Computed values

Th2GeSe in R-3m was studied in r²SCAN+rVV10, where its bare plasma frequency ω_pl equals 4.54 eV, its r.m.s. Fermi speed equals 5.72 ×10⁵ m/s, its ρ_0 × λ equals 14.9 ×10⁻¹⁶ Ω m², its ω_p,min equals 4.25 eV, its largest principal value of ω_p equals 4.67 eV and its resistivity–mean free path product along the best axis equals 14.5 ×10⁻¹⁶ Ω m².
Within r2SCAN, tetragonal YRhGa5 in P4/mmm is found to have a heat of formation of -0.62 eV atom⁻¹.
Sc3Zn2Ga in P-3m1 was studied in r2SCAN, where its unsigned quadrupole coupling constant (QCC) of Ga equals 0.245 MHz and its highest ν_NQR(Ga) equals 0.122 MHz.
monoclinic MnPd2Te6 in C2/m was studied in r²SCAN+rVV10, where its heat of formation equals -0.32 eV atom⁻¹.
tetragonal MgRu2Al3 in P4/mmm was studied in r2SCAN, where its modulus of rigidity equals 93.2 GPa, its modulus of elasticity in tension equals 225 GPa, its Poisson's ratio ν equals 0.21, its crystallographic density D_x equals 5.78 g/cm^3, its B equals 122 GPa and its universal anisotropy index A^U equals 0.79.
Within r2SCAN, triclinic AcTcO4F2 in P1 is found to have a mean Ac Bader volume of 21.9 Å³, a mean Tc Bader volume of 11.3 Å³, a mean O Bader volume of 17.6 Å³ and a mean F Bader volume of 17.0 Å³.
monoclinic Mg3Ag6In2 in C2/m was studied in r2SCAN, where its ρλ product along the least favorable axis equals 16.0 ×10⁻¹⁶ Ω m².
Within r²SCAN+U, tetragonal Sr2MnMoO6 in I4/m is found to have an average electron effective mass of 1.20 mₑ.
tetragonal SrZn2MnF8 in I-4 was studied in HSE06, where its computed minimum vertical gap between the valence and conduction bands equals 5.41 eV.
Within r2SCAN, monoclinic Li3Cr2TiS6 in C2/m is found to have an electron density-of-states effective mass of 1.6 mₑ, an effective density of states in the conduction band at 300 K of 5.2e+19 cm^-3, a ΔE to next CB (same spin) of 0.09 eV, an effective mass of a hole (m*_h) of 2.1 mₑ, a valence band DOS mass of 3.5 mₑ and an effective density of states in the valence band at 300 K of 1.7e+20 cm^-3.
rhombohedral Mo2Fe3Ge in R-3m was studied in r2SCAN, where its bulk elastic modulus equals 206 GPa.
Within r²SCAN+rVV10, orthorhombic BaYAgTe3 in Cmcm is found to have an Y-site V_zz of 1.75 ×10²¹ V/m² and an electric field gradient asymmetry η at the yttrium nucleus of 0.71.